{"compound": "In-Ga-Zn oxide (amorphous, 1:3:6 metal atomic ratio)", "system": "O atom (bonded to 1 Ga and 3 Zn; 3.22 Å from the defect) at an O vacancy (charge +2; the missing O was bonded to 1 Ga and 3 Zn; nearest metals Zn at 2.0 Å, Zn at 2.0 Å, Ga at 2.2 Å, Zn at 2.8 Å and Ga at 3.0 Å)", "method": "HSE06 on r²SCAN geometries", "remark": "such values missed their lab check; a learned potential made the glass; includes a lasting rearrangement of the glass", "¹⁷O NMR quadrupolar coupling parameter C_Q [MHz]": 6.23}
{"compound": "diamond cubic Si", "space_group": "Fd-3m", "system": "Au on Si's site next to interstitial Li, charge +1, spin 3/2, about C3v symmetry, nucleus: Si with 3 Si at 2.35 to 2.38 Å, 1 Au at 2.47 Å and 1 Li at 2.77 Å, 2.47 Å from the atom with the most spin, mean of 3 alike", "method": "PBEsol on HSE06 geometries", "remark": "the ground state is unsure", "net spin within the atom's Voronoi cell [electrons]": 0.214}